Calculated properties

Q: What does r2SCAN give for the (100) surface of Mn5Ge (P-1)?
A: The surface energy σ is 1.41 J m⁻².

Task: estimate the r²SCAN+rVV10 result for the (01-11) surface of Li3YBi2 (P-3m1).
Answer: surface energy σ 0.62 J m⁻²

Task: estimate the r²SCAN+rVV10 result for the (110) surface of Ag2CuTaTe4 (P-42m).
Answer: surface energy σ 0.56 J m⁻²

Task: estimate the r2SCAN result for the (001) surface of Y4Al2O (I4/mmm).
Answer: surface energy σ 0.78 J m⁻²

Q: What does r2SCAN give for the (02-21) surface of TeO3 (R-3c)?
A: The surface energy σ is 1.45 J m⁻².

Task: estimate the r2SCAN result for the (107) surface of NbP (I4_1md).
Answer: surface energy σ 2.40 J m⁻²

Q: What does r2SCAN give for the (111) surface of Hf3V2Ga6 (Pmmn)?
A: The surface energy σ is 1.88 J m⁻².

Task: estimate the r2SCAN result for the (170) surface of LaNi2GeH (Cmcm) (no spin) (remark: perhaps lowered by a distortion).
Answer: surface energy σ 1.12 J m⁻²

Q: What does r2SCAN give for the (10-12) surface of LiSrP (P6_3/mmc)?
A: The surface energy σ is 0.82 J m⁻².

Task: estimate the r²SCAN+U result for the (201) surface of KAgNi2F6 (P4/mmm).
Answer: surface energy σ 0.72 J m⁻²

Q: What does r²SCAN+rVV10 give for the (110) surface of ordered AuBr0.5Cl1.5 (P-1)?
A: The surface energy σ is 0.25 J m⁻².

Task: estimate the r2SCAN result for the (10-12) surface of EuZnSi (P6_3/mmc).
Answer: surface energy σ 1.02 J m⁻²

Task: estimate the r2SCAN result for the (0001) surface of CdAs2O6 (P-31m).
Answer: surface energy σ 1.03 J m⁻²

Q: What does r²SCAN+rVV10 give for the (001) surface of beta-TeI (C2/m)?
A: The surface energy σ is 0.15 J m⁻².

Q: What does r2SCAN give for the (221) surface of YPd4Au3 (Pmma)?
A: The surface energy σ is 1.26 J m⁻².

Task: estimate the r2SCAN result for the (021) surface of NaRhPb2 (Cmcm).
Answer: surface energy σ 0.59 J m⁻²

Task: estimate the r²SCAN+rVV10 result for the (111) surface of alacranite (As8S9) (P2/c).
Answer: surface energy σ 0.17 J m⁻²

Q: What does r2SCAN give for the (10-10) surface of GaSiO3 (P-31m)?
A: The surface energy σ is 1.36 J m⁻².

Q: What does r2SCAN give for the (211) surface of Sc4Ir7Ge6 (Im-3m)?
A: The surface energy σ is 1.88 J m⁻².

Q: What does r2SCAN give for the (310) surface of CsHg8 (I4/mmm) (remark: perhaps lowered by a distortion)?
A: The surface energy σ is 0.15 J m⁻².

Task: estimate the r2SCAN result for the (110) surface of C15 ThMg2.
Answer: surface energy σ 1.08 J m⁻²

Q: What does r2SCAN give for the (11-22) surface of ScNi5 (P6/mmm)?
A: The surface energy σ is 2.28 J m⁻².

Task: estimate the r2SCAN result for the (100) surface of Ga2AlN3 (Cmc2_1).
Answer: surface energy σ 1.99 J m⁻²

Task: estimate the r2SCAN result for the (110) surface of In2Ge2O7 (Fd-3m) (remark: may be polar).
Answer: surface energy σ 1.66 J m⁻²